Computed values

HSEsol run on CsBaBr₃ [C2/m, #12] finished: mean atomic volume = 41 Å^3/atom
r²SCAN run on IrCu₃H₆ [R3̄c, #167] finished: heat of formation = 0.1 eV per atom
HSE run on Na₄BeO₃ [Imm2, #44] finished: calculated minimum direct energy gap = 3.45 eV, D_calc = 2.51 g cm⁻³, E_compound − E_competing phases = 226 meV per atom
r2SCANh run on Rb2NbSCl5 [I4mm] finished: calculated minimum direct energy gap = 2.89 eV, D_calc = 3.05 g cm⁻³, E_compound − E_competing phases = 0 meV per atom